Computed values

Task: estimate the hybrid DFT (HSE06) result for AgSb<sub>3</sub> [R-3m, rhombohedral].
Answer: density of states within about 0.2 eV of the Fermi energy 0.446 states/eV per atom and Fermi-surface average of v<sub>F</sub> 11.10 10⁵ m/s

Q: What does WC give for HfCoGe<sub>2</sub> [P4/nmm, tetragonal]?
A: The density of states within about 0.2 eV of the Fermi energy is 0.534 states/eV per atom.

Task: estimate the DFT (PBEsol) result for Sn<sub>4</sub>CdSeTe<sub>4</sub> [R3m, rhombohedral] (using the Sn<sub>4</sub>GeSeTe<sub>4</sub> cell parameters).
Answer: density of states within about 0.2 eV of the Fermi energy 0.105 states/eV per atom

Q: What does HSE03 give for Mo<sub>6</sub>PtCu [Pm-3, cubic]?
A: The density of states within about 0.2 eV of the Fermi energy is 0.613 states/eV per atom.

Task: estimate the DFT (PBEsol) result for ordered Ba<sub>0.5</sub>Ca<sub>0.5</sub> [Pmmn, orthorhombic].
Answer: density of states within about 0.2 eV of the Fermi energy 1.311 states/eV per atom, Fermi-surface average of v<sub>F</sub> 2.278 10⁵ m/s, direction-averaged Drude plasma frequency 2.043 eV and ρ × λ (directional average) 31.17 10⁻¹⁶ Ω m²

Task: estimate the DFT (PBEsol) result for Cu<sub>3</sub>BiS<sub>4</sub> [I-42m, tetragonal].
Answer: density of states within about 0.2 eV of the Fermi energy 0.616 states/eV per atom

Task: estimate the LDA (VWN) result for Ta2HfB6 [P6/mmm].
Answer: density of states within about 0.2 eV of the Fermi energy 0.257 states/eV per atom

Task: estimate the DFT (PBEsol) result for SrPtAl<sub>2</sub> [R3m, rhombohedral].
Answer: density of states within about 0.2 eV of the Fermi energy 0.509 states/eV per atom, Fermi-surface average of v<sub>F</sub> 5.265 10⁵ m/s, Hill shear modulus 37.18 GPa, VRH-averaged elastic modulus E 94.08 GPa, elastic tensor component C<sub>11</sub> 165.2 GPa and elastic tensor component C<sub>12</sub> 60.53 GPa

Task: estimate the hybrid DFT (HSE06) result for Zr<sub>6</sub>CuIn [Pm-3, cubic].
Answer: density of states within about 0.2 eV of the Fermi energy 0.816 states/eV per atom, Hill shear modulus 54.02 GPa, VRH-averaged elastic modulus E 136.9 GPa, elastic tensor component C<sub>11</sub> 196.4 GPa, elastic tensor component C<sub>12</sub> 48.48 GPa and elastic tensor component C<sub>44</sub> 43.68 GPa

Task: estimate the AM05 result for ScMo5 [C2/m] (at 12 GPa).
Answer: density of states within about 0.2 eV of the Fermi energy 0.654 states/eV per atom

Task: estimate the rMS-RPBEl result for Ag<sub>3</sub>Pt [I4/mmm, tetragonal].
Answer: density of states within about 0.2 eV of the Fermi energy 0.300 states/eV per atom and Fermi-surface average of v<sub>F</sub> 8.948 10⁵ m/s

Q: What does hybrid DFT (HSE06) give for TaRu [Pnma]?
A: The density of states within about 0.2 eV of the Fermi energy is 0.659 states/eV per atom.

Task: estimate the DFT (PBEsol) result for MgHfPtZn [F-43m, cubic] (at p = 5 GPa).
Answer: density of states within about 0.2 eV of the Fermi energy 0.430 states/eV per atom and Fermi-surface average of v<sub>F</sub> 4.223 10⁵ m/s

Task: estimate the hybrid DFT (HSE06) result for IrRh<sub>3</sub> [Pm-3m, cubic].
Answer: density of states within about 0.2 eV of the Fermi energy 0.954 states/eV per atom and Fermi-surface average of v<sub>F</sub> 6.028 10⁵ m/s

Task: estimate the LAK result for TiPtNi2 [P4/mmm].
Answer: density of states within about 0.2 eV of the Fermi energy 0.278 states/eV per atom and Fermi-surface average of v<sub>F</sub> 2.642 10⁵ m/s

Q: What does DFT (r2SCAN) give for TiTaGaC [P-3m1, trigonal] (biaxial ε<sub>∥</sub> = -1.5%, (0001) plane)?
A: The density of states within about 0.2 eV of the Fermi energy is 0.254 states/eV per atom, the ΔE vs. the undeformed cell is 7.355 meV atom⁻¹ and the avg. in-plane stress (+ = tension) is -5.809 GPa.

Q: What does HSE12 give for α-TiAu?
A: The density of states within about 0.2 eV of the Fermi energy is 0.353 states/eV per atom and the Fermi-surface average of v<sub>F</sub> is 6.306 10⁵ m/s.

Task: estimate the rev-vdW-DF2 result for Ti<sub>3</sub>TaIn<sub>2</sub> [P-3m1, trigonal].
Answer: density of states within about 0.2 eV of the Fermi energy 0.767 states/eV per atom

Task: estimate the hybrid DFT (HSE06) result for IrNi [Pm-3m] (remark: doubtful: a missing or small moment may come from starting with too little spin, or none).
Answer: density of states within about 0.2 eV of the Fermi energy 0.749 states/eV per atom, Fermi-surface average of v<sub>F</sub> 5.797 10⁵ m/s, Hill shear modulus 90.44 GPa, VRH-averaged elastic modulus E 247.5 GPa, elastic tensor component C<sub>11</sub> 330.8 GPa and elastic tensor component C<sub>12</sub> 305.1 GPa

Task: estimate the rev-vdW-DF2 result for SiTe [F-43m, cubic].
Answer: density of states within about 0.2 eV of the Fermi energy 0.445 states/eV per atom, Fermi-surface average of v<sub>F</sub> 5.026 10⁵ m/s and total-energy difference E − E_Cmc21 565.2 meV atom⁻¹

Q: What does vdW-DF-C09 give for TiV<sub>2</sub>SiC<sub>4</sub> [P3m1, trigonal] (using the TiMo<sub>2</sub>SiC<sub>4</sub> cell parameters)?
A: The density of states within about 0.2 eV of the Fermi energy is 0.498 states/eV per atom.

Task: estimate the hybrid DFT (HSE06) result for MgCuZn2Se4 [I-42m] (on the lattice of MgAgZn2Se4).
Answer: density of states within about 0.2 eV of the Fermi energy 0.524 states/eV per atom

Q: What does r²SCAN+rVV10 give for Ni<sub>2</sub>CuAl [Pmmm, orthorhombic]?
A: The density of states within about 0.2 eV of the Fermi energy is 0.340 states/eV per atom and the Fermi-surface average of v<sub>F</sub> is 5.475 10⁵ m/s.

Q: What does TPSS give for Ti<sub>2</sub>HfVGe<sub>2</sub> [P-4m2, tetragonal]?
A: The density of states within about 0.2 eV of the Fermi energy is 0.846 states/eV per atom.

Task: estimate the WC result for TaTiMn [Imma, orthorhombic].
Answer: density of states within about 0.2 eV of the Fermi energy 0.733 states/eV per atom

Task: estimate the SCAN+rVV10 result for HfTaAlC [P-6m2, hexagonal].
Answer: density of states within about 0.2 eV of the Fermi energy 0.320 states/eV per atom

Task: estimate the hybrid DFT (HSE06) result for YPd [Cmcm, orthorhombic] (+2.4% [010] uniaxial strain, lateral dimensions fixed).
Answer: density of states within about 0.2 eV of the Fermi energy 0.568 states/eV per atom, Fermi-surface average of v<sub>F</sub> 5.464 10⁵ m/s, ΔE vs. the undeformed cell 5.049 meV atom⁻¹ and uniaxial normal stress (compression negative) 2.870 GPa

Task: estimate the DFT (PBEsol) result for ZrCu<sub>2</sub>Zn [Fm-3m, cubic].
Answer: density of states within about 0.2 eV of the Fermi energy 0.326 states/eV per atom, Fermi-surface average of v<sub>F</sub> 5.563 10⁵ m/s, Hill shear modulus 46.25 GPa, VRH-averaged elastic modulus E 124.8 GPa, elastic tensor component C<sub>11</sub> 176.1 GPa and elastic tensor component C<sub>12</sub> 119.8 GPa

Q: What does hybrid DFT (HSE06) give for Ni2CuAl3 [Cmmm] (at 10 GPa)?
A: The density of states within about 0.2 eV of the Fermi energy is 0.201 states/eV per atom.

Q: What does DFT (PBEsol) give for VMoN [P4/nmm, tetragonal] (using the NbMoN cell parameters)?
A: The density of states within about 0.2 eV of the Fermi energy is 0.833 states/eV per atom.

Task: estimate the r²SCAN+D3(BJ)+SOC result for famatinite Cu<sub>3</sub>SbS<sub>4</sub>.
Answer: density of states within about 0.2 eV of the Fermi energy 0.131 states/eV per atom

Q: What does DFT-LDA give for HfMnAu<sub>4</sub> [P4/mmm, tetragonal] (at p = 4 GPa)?
A: The density of states within about 0.2 eV of the Fermi energy is 0.432 states/eV per atom, the degree of spin polarisation around E<sub>F</sub> is 18.77 % and the maximum spin magnetic moment on a single atom is 3.727 μB.